Simulation summary

[ωB97M-V//ωB97X-D3(BJ)] gaseous SiH2Ph⁺, cation of: dihydrido(phenyl)silicon: spin multiplicity of the lowest electronic state = 1
[ωB97M-V//ωB97X-D3(BJ)] gaseous TaH3⁺, cation of: tantalum trihydride: spin multiplicity of the lowest electronic state = 2
[ωB97M-V//PBE0-D3(BJ)] gaseous Al(NMe2): ground-state spin multiplicity, M = 2S + 1 = 1
[ωB97M-V//ωB97X-D3(BJ)] gaseous Nb(NEt2)⁻, anion of: (diethylamido)niobium: spin multiplicity of the lowest electronic state = 4
[ωB97M-V//ωB97X-D3(BJ)] gaseous RuCl2Br2⁻, anion of: dibromodichlororuthenium: spin multiplicity of the lowest electronic state = 4
[ωB97M-V//ωB97X-D3(BJ)] gaseous Fe(C2H4)(CO)3, name: tricarbonyl(ethylene)iron (remark: a ground state's spin is unsure): spin multiplicity of the lowest electronic state = 3
[ωB97M-V//ωB97X-D3(BJ)] gaseous InMe(SiH3)⁻, anion of: methyl(silyl)indium: spin multiplicity of the lowest electronic state = 1
[ωB97M-V//ωB97X-D3(BJ)] gaseous Sc(SH)2⁺, cation of: bis(sulfanyl)scandium: spin multiplicity of the lowest electronic state = 1